First-principles data

SiGe3O8 (C2) by revPBE (remark: doubtful: it includes the strain energy of another functional's geometry) → energy of mixing ΔE_mix (reference states: SiO2 and GeO2, both in space group P41212) 6.966 meV/atom
rhombohedral MnSe (No. 166), neutral native manganese interstitial, 28-atom supercell by PBE → largest displacement of a host atom 0.260 Å
orthorhombic Ta2O5 (No. 65), (010) slab, t_film = 6.5 Å by PBEsol → E_vac − E_VBM 5.65 eV
MgAl2N2 (R-3m), (11-20) surface, 7.6 Å film by LDA (remark: doubtful: it includes the strain energy of another functional's geometry) → surface energy γ 2.26 J/m^2
Hf3Si2 (P4/mbm) by SevenNet-0 (machine-learned potential) → cell volume per atom 18.2 A^3/atom
trigonal Ti2ZrSr3O9 (No. 164) by PBEsol → max. Γ phonon freq. (computed cell) 845.0 cm^-1
orthorhombic Mo3W2Nb (No. 35), (010) slab, t_film = 4.5 Å by r2SCAN → density of states within about 0.2 eV of the Fermi energy 1.028 states/eV per atom
tetragonal AuPt (No. 123) by LDA → density of states within about 0.4 eV of the Fermi energy 0.766 states/eV per atom
orthorhombic TiHfPbSrO6 (No. 25) by SevenNet-l3i5 (machine-learned potential) → cell volume per atom 13.6 A^3/atom
HfO2, free-standing 2D crystal by LDA → E_vac − E_VBM 8.25 eV
monoclinic VTaH (No. 8) by MACE-MPA-0 (machine-learned potential) → minimum optical phonon frequency ω_min at the Γ point (imaginary modes negative) 170.6 cm^-1
monoclinic Al6CuIrMo (No. 8), gold at the copper position, 1/4 substitution by LDA → density of states within about 0.4 eV of the Fermi energy 0.447 states/eV per atom
CuAlCr4S8 (I-4m2), Cd substituting for Cr, 1 in 8 by PBE → substitution energy E_sub 1.63 eV
orthorhombic FeCo (No. 65), (100) slab, t_film = 4.2 Å by PBEsol → work function φ 4.06 eV
rhombohedral TaSiC2 (No. 160), (11-20) slab, t_film = 8.0 Å by PBEsol → average nearest-neighbor distance 1.903 Å, z_max − z_min of the slab's atomic positions 6.534 Å, minimum nearest-neighbour distance 1.809 Å
rock-salt MgS by PBEsol → calculated direct gap Eg,dir 3.509 eV
rhombohedral GeSb2Te4 (No. 160), free-standing 2D crystal, 1-layer by rev-vdW-DF2 → calculated bandgap energy 0.39 eV
tetragonal LaB5C (No. 99) by PET-MAD-S 1.6 (machine-learned potential) → cell volume per atom 9.9 A^3/atom
monoclinic Zr4CN3 (No. 12) by PBEsol → bulk modulus 254 GPa
pyrite-type IrTe2, (001) slab, t_film = 13.1 Å by PBE → density of states within about 0.2 eV of the Fermi energy 0.455 states/eV per atom
cubic FeNaCs2F6 (No. 225), (110) slab, t_film = 6.1 Å by PBEsol → largest local magnetic moment (spin contribution) 4.105 μB
trigonal Cd2AsCl (No. 156), copper at the cadmium position (3-fold site), ε_biaxial = -1.2%, strain plane (0001) in the ordered-cell basis, Cu doping level 12.5% by PBE → a 4.454 Å, c-axis lattice parameter 7.171 Å, ⟨d⟩ from the doped site to its 3 NNs 2.373 Å, volume change per atom 0.016 %
orthorhombic Zn2Cd2MgTe5 (No. 44), (010) slab, t_film = 6.7 Å by PBE+D3 → electron affinity 3.26 eV
cubic Ag4SO (No. 215) by BLYP → bulk modulus 48 GPa